According to DFT (PBEsol), PbGe (Cm) (with the lattice vectors of SnGe) (remark: without LO-TO splitting) has a top zone-centre optical mode of 209 cm⁻¹.